a-Si3N4 slab terminated by NH2 (4.3 nm⁻²) and NH (4.3 nm⁻²), tricarbonyl(trimethylenemethane)ruthenium adsorbed on a full inhibitor layer of pivalic acid (bound by tBuCOOH + NH2* → C5H9O2* + NH3; 3.4 per nm²), less one molecule per cell,, 1.16 nm² surface unit cell, gas-phase pressure of 10 Pa by transition-state theory on HSE06-D3(BJ)//r²SCAN+rVV10 (remark: not checked against measurements; one patch of a glass that a learned potential made; the slab has a lower form; with estimated vibrations) => common logarithm of the fraction of sites occupied by the intact molecule at equilibrium at 250 °C, disregarding reactions -7.5
clean molybdenum (110) surface, bis(ethylcyclopentadienyl)ruthenium adsorbed on a full inhibitor layer of butylphosphonic acid (bound by BuPO3H2 → PC4H10O3* + ½ H2; 5.9 per nm²), 1.54 nm² surface unit cell, gas-phase pressure of 10 Pa by transition-state theory on rev-vdW-DF2//r²SCAN+rVV10 (remark: not checked against measurements; with estimated vibrations) => common logarithm of the fraction of sites occupied by the intact molecule at equilibrium at 250 °C, disregarding reactions -10.9
bare Ru(0001), isopropoxodimethylaluminium adsorbed on a full inhibitor layer of (dimethylamino)trimethylsilane (bound by SiMe3(NMe2) → SiC5H14N* + ½ H2; 1.9 per nm²), less one molecule per cell,, 1.57 nm² cell, gas at 10 Pa by transition-state theory on optB88-vdW//r²SCAN+rVV10 (remark: not checked against measurements; with estimated vibrations) => common logarithm of the fraction of sites occupied by the intact molecule at equilibrium at 250 °C, disregarding reactions 0.0
amorphous SiO2 surface bearing 4.1 OH groups per nm², tetrakis(tert-butoxo)hafnium adsorbed on a full inhibitor layer of bis(dimethylamino)dimethylsilane (bound by SiMe2(NMe2)2 + H* → SiC4H12N* + C2H7N; 2.1 per nm²), less one molecule per cell,, 1.45 nm² surface unit cell, gas-phase pressure of 10 Pa by transition-state theory on optB88-vdW//r²SCAN+rVV10 (remark: not checked against measurements; crowded by its periodic images; one patch of a glass that a learned potential made; the reference layer relaxed to a lower form; the slab has a lower form; with estimated vibrations) => common logarithm of the fraction of sites occupied by the intact molecule at equilibrium at 250 °C, disregarding reactions -3.1
amorphous HfO2 surface bearing 6.7 OH groups per nm², trichloro(cyclopentadienyl)hafnium adsorbed on a full inhibitor layer of (dimethylamino)trimethylsilane (bound by SiMe3(NMe2) + H* → SiC3H9* + C2H7N; 2.5 per nm²), 1.19 nm² surface unit cell, gas-phase pressure of 10 Pa by transition-state theory on HSE06-D3(BJ)//r²SCAN+rVV10 (remark: not checked against measurements; one patch of a glass that a learned potential made; with estimated vibrations) => common logarithm of the fraction of sites occupied by the intact molecule at equilibrium at 250 °C, disregarding reactions -5.7
clean copper (111) surface, Hf(NO3)4 adsorbed on a full inhibitor layer of acetylacetone (enol) (bound by Hacac → C5H7O2* + ½ H2; 2.7 per nm²), 1.48 nm² surface unit cell, gas-phase pressure of 10 Pa by transition-state theory on rev-vdW-DF2//r²SCAN+rVV10 (remark: not checked against measurements; the inhibitors move aside, over an unknown barrier; with estimated vibrations) => common logarithm of the fraction of sites occupied by the intact molecule at equilibrium at 250 °C, disregarding reactions -2.9
clean cobalt (0001) surface, HfCl4 adsorbed on a full inhibitor layer of 3-hexyne (bound by hexyne → C6H9* + ½ H2; 3.4 per nm²), 1.47 nm² surface unit cell, gas-phase pressure of 10 Pa by transition-state theory on r²SCAN+rVV10 (remark: not checked against measurements; with estimated vibrations) => common logarithm of the fraction of sites occupied by the intact molecule at equilibrium at 250 °C, disregarding reactions -9.4
clean tungsten (110) surface, trimethylaluminium adsorbed on a full inhibitor layer of butanethiol (bound by BuSH → C4H9* + S* + ½ H2; 2.7 per nm²), less one molecule per cell,, 1.48 nm² surface unit cell, gas-phase pressure of 10 Pa by transition-state theory on r²SCAN+rVV10 (remark: not checked against measurements; with estimated vibrations) => common logarithm of the fraction of sites occupied by the intact molecule at equilibrium at 250 °C, disregarding reactions 0.0
amorphous TiO2 surface bearing 4.1 OH groups per nm², tetrakis(dimethylamido)hafnium adsorbed on a full inhibitor layer of pyridine (bound by pyridine + H* → C5H6N*; 1.4 per nm²), less one molecule per cell,, 1.46 nm² surface unit cell, gas-phase pressure of 10 Pa by transition-state theory on r²SCAN+rVV10 (remark: not checked against measurements; one patch of a glass that a learned potential made; with estimated vibrations) => common logarithm of the fraction of sites occupied by the intact molecule at equilibrium at 250 °C, disregarding reactions 0.0
Si(100)-(2×1), with one H on each dimer atom, acetylacetone (enol) adsorbed, 1.18 nm² cell, gas at 10 Pa by transition-state theory on rev-vdW-DF2//r²SCAN+rVV10 (remark: not checked against measurements) => common logarithm of the fraction of sites occupied by the intact molecule at equilibrium at 250 °C, disregarding reactions -10.2
clean TiN(100), Mo(C6H6)2 adsorbed on a full inhibitor layer of butanethiol (bound by BuSH → C4H9S* + ½ H2; 5.6 per nm²), less one molecule per cell,, 1.78 nm² surface unit cell, gas-phase pressure of 10 Pa by transition-state theory on optB88-vdW//r²SCAN+rVV10 (remark: not checked against measurements; a structure isn't fully relaxed; the reference layer relaxed to a lower form; with estimated vibrations) => common logarithm of the fraction of sites occupied by the intact molecule at equilibrium at 250 °C, disregarding reactions -5.8
amorphous Ta2O5 surface bearing 4.7 OH groups per nm², MoO2Cl2 adsorbed on a full inhibitor layer of butanethiol (bound by BuSH + OH* → C4H9S* + H2O; 3.1 per nm²), 1.27 nm² surface unit cell, gas-phase pressure of 10 Pa by transition-state theory on r²SCAN+rVV10 (remark: not checked against measurements; one patch of a glass that a learned potential made; the slab has a lower form; with estimated vibrations) => common logarithm of the fraction of sites occupied by the intact molecule at equilibrium at 400 °C, disregarding reactions -7.4
amorphous Al2O3 with 7.2 OH per nm², MoCl5 adsorbed on a full inhibitor layer of butanoic acid (bound by nPrCOOH + OH* → C4H7O2* + H2O; 4.5 per nm²), 1.11 nm² cell, gas at 10 Pa by transition-state theory on rev-vdW-DF2//r²SCAN+rVV10 (remark: not checked against measurements; one patch of a glass that a learned potential made; the slab has a lower form; with estimated vibrations) => common logarithm of the fraction of sites occupied by the intact molecule at equilibrium at 400 °C, disregarding reactions -9.7